gallium mononitride, Be-Be pair (Be_{Ga}–Be_{Ga}), charge -1, spin 1/2, about Cs symmetry, nucleus: Ga with 4 N at 1.95 Å, 5.13 Å from the atom with the most spin by hybrid DFT (HSE06) => ⁶⁹Ga quadrupolar coupling constant C_Q -4.18 MHz, quadrupole asymmetry parameter 0.15, spin-up minus spin-down electron count in the atom's Voronoi cell 0.002 electrons, atomic p spin population ρ_p (PAW sphere) 0.002 electrons, N_d↑ − N_d↓ in the atom's PAW sphere 0.001 electrons